Calculated properties

[HSE06 on r2SCAN geometries] amorphous In-Ga-Zn oxide (In:Ga:Zn = 2:1:2), O atom (bonded to 2 In and 1 Zn; 3.13 Å from the defect) at an O vacancy (charge 0; the missing O was bonded to 2 In and 2 Ga; nearest metals In at 1.9 Å, Ga at 2.1 Å, Ga at 2.2 Å, In at 2.4 Å and Zn at 2.9 Å) (remark: such values missed their lab check; a learned potential made the glass; it may ionize in a larger cell): C_Q(¹⁷O) = -4.82 MHz
[r2SCAN+rVV10 on rev-vdW-DF2 geometries] pristine Pt(111), ordered monolayer of the phosphonic acid C8H19O3P (R-PO(OH)2 → RPO3* + H2, R = octyl), grafting density 4.28 molecules/nm², 2 per simulation cell (remark: this kind of calculation missed its lab check; such changes were mostly too negative): change in work function after coating (Δφ) = -1.46 eV
[r2SCAN+rVV10//rev-vdW-DF2] Co(CH2CHCH2)(CO)* dissociation into Co(CH2CHCH2)* and CO* on the Co/Si-terminated CoSi2(110) surface (remark: this method puts whole depositions too far uphill): reaction energy relative to isolated adsorbed species, without coadsorbate interactions = -0.98 eV
[TASK on r2SCAN geometries] InAlP2 (P-4m2) with C on 3.12% of the In sites (3.4×10²⁰ cm⁻³), ordered alloy, periodic array of neutral dopants, at the undoped r2SCAN lattice, site symmetry m, no spin-orbit coupling (remark: not checked against measurements; another form is close in energy, and other methods may prefer it; other states lie between the host-like edges; the band edge that is followed isn't the host's outermost in this method): theoretical E_g(doped) − E_g(undoped), taken between host-like band edges = 0.012 eV
[DFT-PBEsol] wurtzite AlN with Zn on 4.17% of the cation sites and Ge on 4.17% of the cation sites, stress-free, one quasi-random Al44Zn2Ge2N48 cell, uniform polarization reversal through the layered hexagonal structure (remark: not checked against measurements): ferroelectric switching barrier = 222.0 meV per formula unit, energy of the polarization-reversed state with respect to the starting state, for a fixed dopant arrangement = 1.7 meV per formula unit, spontaneous polarisation along c, taken as half the switched charge = 134.3 μC cm⁻²
[PBEsol on HSE06 geometries] h-boron nitride in P63/mmc, No. 194, nearest-neighbor C_N–v_B pair, at the measured lattice, charge -1, spin 1/2, about C1 symmetry, nucleus: N with 2 B at 1.47 to 1.59 Å and 1 C at 1.59 Å, 1.59 Å from the atom with the most spin (remark: a lower, rearranged state exists): ¹⁴N isotropic hyperfine coupling constant = -2.23 MHz, nitrogen-14 anisotropic hyperfine parameter (A∥ − a)/2 = 3.89 MHz, quadrupolar coupling constant C_Q for nitrogen-14 = 3.17 MHz, N↑ − N↓ in the atom's Voronoi cell = 0.065 electrons
[ωB97M-V/SMD//B3LYP-D4] intermediate 1 in the scission of the Si-Ge bond of SiGe (cluster model Si(GeH3)(OH)2-GeH3) by the OH⁻ anion in an aqueous medium, 6 further explicit waters, etchant at 1 mol/L, associative path; at this point: adduct: Si–Ge(leaving group) Wiberg bond index = 0.83, intrinsic atomic orbital (IAO) charge on the Si center = 1.30 e, IAO charge on the leaving Ge = 0.09 e
[DFT-HSE06] 4H-silicon carbide in P63mc, No. 186, vanadium-for-Si substitution paired with interstitial F, ground-state configuration in each charge state (remark: not checked against measurements): (-/2-) thermodynamic transition level above the valence band edge = 2.37 eV, ∂(ε(-1/-2) − E_VBM)/∂P = 15 meV/GPa, pressure derivative of the (-1/-2) level depth below the conduction-band minimum = -13 meV/GPa
[LC-ωPBE-D3(BJ)/SMD//B3LYP-D4] F⁻-mediated splitting of Hf(OH)3-OHf(OH)3 (HfO2 model cluster) at its Hf–O bond under aqueous conditions, pathway with the entering group first bound to the metal, at 1 M etchant with 2 more explicit waters (remark: this method missed its lab check; the metal has fewer neighbors than in many solids, so may react far more easily than its film; the metal may hold too few waters; ωB97M-V's barriers on metals are below measured ones; forms with a further bridge, which can be much lower, were left out): effective activation Gibbs energy at 25 °C (maximum rise above the lowest preceding minimum, reactants included) = 55.2 kJ mol⁻¹, per-bond log10 TST rate (rate in s⁻¹) for 1 M etchant at T = 25 °C = 3.1
[DFT-r2SCAN] non-crystalline In–Ga–Zn oxide with [In]:[Ga]:[Zn] = 5:1:6, Zn atom (bonded to 4 O; 2.20 Å from the defect) at an O vacancy (charge +2; the missing O was bonded to 2 In and 2 Zn; nearest metals Zn at 2.2 Å, In at 2.2 Å, Zn at 2.6 Å, In at 2.6 Å and Ga at 3.3 Å) (remark: not checked against measurements; a learned potential made the glass; without the cell's charged background, about 0.2 eV higher per unit of positive charge; with the core hole its sign may differ): Zn 1s XPS binding energy shift (initial-state approximation) referenced to the mean of all Zn sites in the defect-free film = 0.09 eV, initial-state Zn 1s core-level binding energy shift relative to the same atom in the defect-free structure = 0.17 eV
[DFT-HSE06] periclase (magnesia), Co_Mg defect, total spin moment of 0 μB in the +1 charge state and 1 μB in the 0 charge state, with a metastable structure in the 0 charge state (remark: the spin is unsure; a lower electronic state was found; such values missed their lab check): structural relaxation energy of the q = +1 state from the atomic positions of the q = 0 state = 1.51 eV, Huang–Rhys factor S for relaxation in charge state +1 from the geometry of charge state 0 = 21, ħΩ (charge +1, +1/0 configuration coordinate) = 69 meV, structural relaxation energy of the q = 0 state from the atomic positions of the q = +1 state = 1.65 eV, Huang–Rhys factor S for relaxation in charge state 0 from the geometry of charge state +1 = 22, ħΩ (charge 0, +1/0 configuration coordinate) = 70 meV
[DD-PBE0 on HSE06 geometries] HfZrO4 (HZO) in Pc, No. 7, nearest-neighbor F_O–La_Hf pair, polar orthorhombic phase, Hf and Zr in alternate (001) planes, charge -1, spin 1/2, on the O site with 1 Hf and 2 Zr at a mean 2.11 Å, about C1 symmetry, nucleus: Hf with 7 O at 2.05 to 2.25 Å, 3.21 Å from the atom with the most spin (remark: hardly checked against measurements for such a metal; the isotropic part lacks core polarization): isotropic hyperfine coupling constant of ¹⁷⁷Hf = -6.61 MHz, ¹⁷⁷Hf anisotropic hyperfine parameter b (A∥ = a + 2b) = 3.89 MHz
[DD-r2SCAN] zinc-blende InP in F-43m, In on P's site, net spin 0 μB at charge +4 and 1 μB at charge +3 (remark: one charge is never the lowest (negative U)): offset ΔQ of the potential energy curve minima for charge states +4 and +3 = 7.79 amu^½ Å, largest atomic displacement between the +4 and +3 charge states = 0.62 Å
[harmonic transition-state theory on rev-vdW-DF2] the reaction Al(C2H5)3* → Al(C2H5)2* + C2H5* on Al/Rh-terminated RhAl(110) precovered with 5.9 Cl per nm², 1.01 nm² cell (remark: this method missed its lab check on clean surfaces' barriers; the layer rearranges into a higher form than its reference, and a lower one may exist; it may split as it lands; the saddle has no imaginary mode on a rigid slab; may be too fast, as any rise to the separated fragments isn't counted): log10 of the forward rate constant in s⁻¹ at 200 °C = 8.5, log10 of the forward rate constant in s⁻¹ at 300 °C = 9.2, log10 of the forward rate constant in s⁻¹ at 400 °C = 9.7
[DFT-r2SCAN] diamond cubic silicon, nearest-neighbor Sb_Si–Si_i pair, total spin moment of 0 μB in the +3 charge state and 1 μB in the +2 charge state, with a metastable structure in the +2 charge state (remark: the pair isn't bound at some charges; this method missed its lab check): (3+/2+) thermodynamic transition level above the valence band edge = 0.03 eV, (3+/2+) thermodynamic transition level below the conduction band edge = 0.75 eV
[rev-vdW-DF2] the reaction N2H4* → 2 NH2* on Mo(110) precovered with 1.1 PhMe per nm², 1.75 nm² cell (remark: this method missed its lab check on clean surfaces' barriers; the clean surface's cell may differ in width): change in transition-state energy from the clean surface, with both energies relative to the gas = 0.20 eV
[DD-PBE0 on r2SCAN geometries] interstitial Ru in amorphous SrTiO3, energetically preferred site of each cell, arithmetic mean over cells (remark: not checked against measurements; a learned potential made the glass): (4+/3+) thermodynamic transition level above the valence band edge = 1.84 eV, (3+/2+) thermodynamic transition level above the valence band edge = 2.79 eV, (2+/+) thermodynamic transition level above the valence band edge = 3.34 eV, (+/0) thermodynamic transition level above the valence band edge = 3.79 eV
[HSE06 on r2SCAN geometries] amorphous ternary oxide containing indium and zinc in a mole ratio of 2 to 1, O atom (bonded to 3 In and 1 Zn; 1.78 Å from the defect) at interstitial H (charge -1; as a hydroxyl; nearest metals Zn at 2.4 Å, In at 2.6 Å, In at 2.7 Å, Zn at 2.8 Å and In at 2.9 Å) (remark: such values missed their lab check; a learned potential made the glass; it may ionize in a larger cell; metals trap two of the electrons, and in HSE06 such forms are almost never as stable as charge +1; includes a lasting rearrangement of the glass): C_Q(¹⁷O) = 1.80 MHz
[DFT-r2SCAN] non-crystalline In–Ga–Zn oxide with [In]:[Ga]:[Zn] = 1:1:4, Zn atom (neighbours O at 1.94, 2.00, 2.09 and 2.20 Å; H at 1.81 Å; nearest metal Zn at 2.82 Å; 1.81 Å from the defect) at interstitial H (charge -1; as H on metal; nearest metals Zn at 1.8 Å, Ga at 1.8 Å, Zn at 2.2 Å, Zn at 2.5 Å and Zn at 2.7 Å) (remark: not checked against measurements; a learned potential made the glass; usually not the lowest form at this charge; without the cell's charged background, about 0.2 eV higher per unit of positive charge; with the core hole its sign may differ): Zn 1s XPS binding energy shift (initial-state approximation) referenced to the mean of all Zn sites in the defect-free film = 0.36 eV, initial-state Zn 1s core-level binding energy shift relative to the same atom in the defect-free structure = -0.04 eV
[DD-r2SCAN] tetragonal SrTiO3 in I4/mcm, Rh on Ti's site, net spin 1 μB at charge 0 and 0 μB at charge -1 (remark: depends on the cell's size; may include a distortion of the host itself; such values missed their lab check): classical (Franck-Condon) emission energy for radiative electron capture at charge 0 = 1.41 eV, E_opt (vertical), electron photoionization to the conduction band from charge -1 = 3.09 eV, vertical photoluminescence energy for hole capture at charge -1 = 0.66 eV, E_opt (vertical), hole photoionization to the valence band from charge 0 = 2.34 eV
[TASK] interstitial H near the interface of Al2O3 on cation-terminated In0.5Ga0.5As(001), 4.4 Å into the amorphous Al2O3 from interface 1, the upper cation-terminated (001) face of In0.5Ga0.5As against Al2O3, bonded to 1 O at charge +1, bonded to 1 Al at charge -1 (remark: one site in one model; shallow levels aren't counted; its depth differs with its charge): lowest-energy charge state over the entire In0.5Ga0.5As bandgap = 1 e
[DFT-r2SCAN] amorphous ternary oxide containing gallium and zinc in a mole ratio of 5 to 1, O atom (bonded to 3 Ga; 2.49 Å from the defect) at an O vacancy with one H 4.0 Å away (charge +1; as H on metal; the missing O was bonded to 3 Ga; the metals nearest to the vacant site are Ga at 1.7 Å, Ga at 2.1 Å, Ga at 2.4 Å, Ga at 3.0 Å and Ga at 3.4 Å) (remark: not checked against measurements; a learned potential made the glass; includes a lasting rearrangement of the glass; without the cell's charged background, about 0.2 eV higher per unit of positive charge; with the core hole its sign may differ): O 1s XPS binding energy shift (initial-state approximation) referenced to the mean of all O sites in the defect-free film = -0.01 eV, initial-state O 1s core-level binding energy shift relative to the same atom in the defect-free structure = 0.50 eV
[DFT-r2SCAN] non-crystalline In2O3, O atom (bonded to 3 In at 2.06 to 2.12 Å) (the higher in coupling of 2 such), sample 6, generated by quenching, no defect introduced (remark: such values missed their lab check; a learned potential made the glass): C_Q(¹⁷O) = 5.86 MHz, quadrupolar asymmetry = 0.38
[ωB97X-D3(BJ)] product complex of the gas-phase ligand exchange Co(acac)2 + SiH(CH3)3 → CoH(acac) + Si(CH3)3(OC(CH3)(CHC(CH3)(O))), quartet; acac: acetylacetonate: distance between the Si and O atoms that become bonded in the reaction = 1.70 Å, Mayer bond index of the Si-O bond that the reaction creates = 0.92
[HSE06-D3(BJ)//r2SCAN+rVV10] Si3N4 (amorphous, surface F: 4.3 nm⁻², surface NH: 4.3 nm⁻²), etch step (*N)2(*NH)SiF + H2O(g) → (*N)2SiF(OH)···*NH2 (H2O adding across the Si-N back bond (to *NH)), initial Si coordination: F 1.59, N 1.69, N 1.80, N 1.84 Å, cell area 1.16 nm² (remark: r2SCAN+rVV10 missed its lab check on barriers; its edge-sharing tetrahedra may be unusually reactive; one patch of a glass that a learned potential made; one site of one small amorphous model; the surface is metastable, as it has a lower form): activation barrier relative to the adsorbed reactants = 2.01 eV, ΔE_TS vs. isolated reactants = 1.40 eV
[a collision-limit estimate on r2SCAN-D4//PBE0-D3(BJ)] the gas-phase reaction [Zr(SiH3)4]2 → 2 Zr(SiH3)4 (remark: not checked against measurements; a species has a lower, rearranged form): log10 of an upper bound on the high-pressure rate constant in s⁻¹ at 200 °C = -21.7, log10 of an upper bound on the high-pressure rate constant in s⁻¹ at 300 °C = -13.7, log10 of an upper bound on the high-pressure rate constant in s⁻¹ at 400 °C = -8.2
[DFT-r2SCAN] polar Pca2₁ phase of HfO2 with 12.5 cat.% Sc and compensating vacancies on 3.12% of O sites, lattice-matched to the polar phase's (111) plane under 0% biaxial strain, own minimum-energy orientation, cation disorder from a single Hf28Sc4O62 SQS (remark: not checked against measurements): shortest axis of the pseudocubic unit cell = 5.046 Å, middle pseudocubic lattice parameter = 5.081 Å, longest pseudocubic lattice parameter = 5.213 Å
[CCSD(T)//ωB97X-D3(BJ)] gas-phase dissociative electron attachment e⁻ + Al(EtCp)Me2 → AlMe2⁻ + EtCp (remark: not checked against measurements): E_th (thermochemical, 0 K) = 2.42 eV
[ωB97M-V/SMD//B3LYP-D4] hydrolysis by water of the Si-Si bond of SiH3-SiH3 in aqueous solution (cluster model of silicon), no further explicit waters, etchant at 1 mol/L, direct path with no adduct (remark: this method missed its lab check): electronic energy of the transition state relative to the separated reactants (Si-O forms, Si-Si breaks and H transfer) = 149.2 kJ/mol, electronic energy of the product complex relative to the isolated reactants = -77.2 kJ mol⁻¹
[DFT-HSE06] monoclinic hafnium dioxide in P21/c, No. 14, nearest-neighbor S_O–Si_Hf pair, charge -1, spin 1/2, on the O site with 4 Hf at a mean 2.20 Å, about C1 symmetry, nucleus: O with 1 Si at 1.66 Å and 2 Hf at 2.10 to 2.19 Å, 1.66 Å from the atom with the most spin (remark: this charge is never the stable one): ¹⁷O isotropic hyperfine coupling constant = -50.0 MHz, ¹⁷O anisotropic hfi parameter (A∥ − a)/2 = -4.44 MHz, ¹⁷O quadrupole coupling constant = -3.20 MHz, η_EFG = 0.74, N↑ − N↓ in the atom's Voronoi cell = 0.034 electrons, net s-electron spin within the atom's projector augmented-wave sphere = 0.005 electrons
[PBE0-D3(BJ)//ωB97X-D3(BJ)] gas-phase protolysis Ti(N(CH3)2)4 + (CH3)3CNH2 → Ti((CH3)3CNH)(N(CH3)2)3 + HN(CH3)2 (remark: the same calculation in ωB97M-V missed its lab check on activation energies): enthalpy of activation at 298 K (singlet pathway, from separated reactants) = 42.2 kJ mol⁻¹
[DFT-r2SCAN] V2AlC in P63/mmc, Ge on V's site (remark: not checked against measurements): dissolution energy of Ge with elemental bulk Ge and V as reference states = 4.13 eV